{"compound": "chalcopyrite BeSnP₂", "method": "AMSET without the carriers' screening of phonons (r2SCAN's bands fitted to HSE06's, with spin-orbit coupling)", "Fröhlich scattering fraction for electrons in the impurity-free crystal at 600 K [%]": 88, "ratio of the maximum n-type power factor along the best axis to the worst-axis power factor at the same carrier concentration (AMSET, 600 K)": 1.1, "maximum n-type power factor along the best axis at 600 K (AMSET) [μW/(cm K²)]": 47.1, "electron conductivity σ_n at 600 K (10¹⁹ electrons/cm³, AMSET) [S/cm]": 117, "electron mobility at n = 10¹⁹ cm⁻³ and 600 K (AMSET) [cm²/(V s)]": 73}